{"compound": "bare W(110)", "system": "one impact of a neutral 75 eV Ar atom, incident along the normal, aimed at a point 0.1 Å from the middle of the widest gap between the top atoms, on a line that passes 1.57 Å from W at the top and 1.73 Å from W at the top, slab at 0 K, depths below the host's highest atom, negative above it", "method": "r2SCAN molecular dynamics", "remark": "one trajectory, not a mean", "kinetic energy of the slab (at 0.7 fs) [eV]": 0.00, "kinetic energy of the slab (at 4.1 fs) [eV]": 0.00, "kinetic energy of the slab (at 7.5 fs) [eV]": 0.00, "kinetic energy of the slab (at 11 fs) [eV]": 0.00, "kinetic energy of the slab (at 14.4 fs) [eV]": 0.02, "kinetic energy of the slab (at 18.1 fs) [eV]": 0.25}
{"compound": "clean Cu(111)", "system": "one impact of a neutral 5 eV Cl atom, target at 0 K, bombarded at normal incidence, line of incidence 0.71 and 1.90 Å from two Cu atoms in the top surface plane, depth zero at the highest host atom, negative on the vacuum side", "method": "r2SCAN molecular dynamics", "remark": "the total energy wasn't well conserved; one trajectory, not a mean", "kinetic energy of the slab (at 70.9 fs) [eV]": 3.10, "kinetic energy of the slab (at 87.8 fs) [eV]": 2.26, "kinetic energy of the slab (at 166.3 fs) [eV]": 2.32, "kinetic energy of the slab (at 261.7 fs) [eV]": 2.21, "kinetic energy of the slab (at 382.4 fs) [eV]": 2.06, "kinetic energy of the slab (at 495.4 fs) [eV]": 1.86}
{"compound": "amorphous SiO2 (1.4 free OH nm⁻²)", "system": "one impact of a neutral 25 eV Kr atom, incident along the normal, aimed at a point 0.1 Å from the highest Si atom, on a line that passes 1.28 Å from O at the top and 1.96 Å from H 0.1 Å above the top, slab at 0 K, depths below the host's highest atom, negative above it", "method": "r2SCAN molecular dynamics", "remark": "the total energy wasn't well conserved; one trajectory, not a mean; a learned potential made the glass", "kinetic energy of the slab (at 405.5 fs) [eV]": 6.78}
{"compound": "clean Mo(110)", "system": "one impact of a neutral 50 eV Ar atom, 75° off-normal incidence, aimed along a line 1.79 Å from one top-layer Mo atom and 1.24 Å from another, substrate temperature 0 K, depths relative to the highest substrate atom, negative above it", "method": "r2SCAN molecular dynamics", "remark": "one trajectory, not a mean", "kinetic energy of the slab (at 25.9 fs) [eV]": 0.00, "kinetic energy of the slab (at 30.1 fs) [eV]": 0.00, "kinetic energy of the slab (at 61.4 fs) [eV]": 0.16, "kinetic energy of the slab (at 94 fs) [eV]": 0.58, "kinetic energy of the slab (at 128 fs) [eV]": 0.31, "kinetic energy of the slab (at 161.9 fs) [eV]": 0.36}
{"compound": "bare MgO(100) slab", "system": "one impact of a neutral 5 eV H atom, incident along the normal, aimed at a point 0.1 Å from the highest Mg atom, on a line that passes 0.10 Å from Mg at the top and 0.09 Å from O 2.1 Å below the top, slab at 0 K, depths below the host's highest atom, negative above it", "method": "r2SCAN molecular dynamics", "remark": "one trajectory, not a mean", "kinetic energy of the slab (at 0.3 fs) [eV]": 0.00, "kinetic energy of the slab (at 2.3 fs) [eV]": 0.00, "kinetic energy of the slab (at 4.3 fs) [eV]": 0.00, "kinetic energy of the slab (at 6.4 fs) [eV]": 0.00, "kinetic energy of the slab (at 8.7 fs) [eV]": 0.19, "kinetic energy of the slab (at 10.3 fs) [eV]": 0.53}
{"compound": "clean Si(100)-p(2×2) asymmetric-dimer surface after addition of 13.5 F/nm²", "system": "one impact of a neutral 15 eV Ar atom, incidence: normal, impact parameters: 0.72 Å (F, 1.0 Å above origin) and 1.81 Å (Si, 0.2 Å below origin), slab temperature: 0 K, depth origin: topmost host atom, positive downward", "method": "r2SCAN molecular dynamics", "remark": "one trajectory, not a mean", "kinetic energy of the slab (at 80.7 fs) [eV]": 5.58, "kinetic energy of the slab (at 113.7 fs) [eV]": 4.12, "kinetic energy of the slab (at 146.6 fs) [eV]": 5.90, "kinetic energy of the slab (at 206.5 fs) [eV]": 5.45, "kinetic energy of the slab (at 236.5 fs) [eV]": 5.37, "kinetic energy of the slab (at 278.3 fs) [eV]": 5.06}
{"compound": "ML WSe2", "system": "one impact of a neutral 15 eV Ar atom, at normal incidence onto a 0 K slab, trajectory passing 0.51 Å from Se at the top and 1.48 Å from W 1.7 Å lower, depths measured from the host's highest atom, positive downward, negative above", "method": "r2SCAN molecular dynamics", "remark": "one trajectory, not a mean", "kinetic energy of the slab (at 1.3 fs) [eV]": 0.00, "kinetic energy of the slab (at 8.9 fs) [eV]": 0.00, "kinetic energy of the slab (at 16.6 fs) [eV]": 0.01, "kinetic energy of the slab (at 24.9 fs) [eV]": 0.27, "kinetic energy of the slab (at 31.3 fs) [eV]": 1.98, "kinetic energy of the slab (at 40.8 fs) [eV]": 6.23}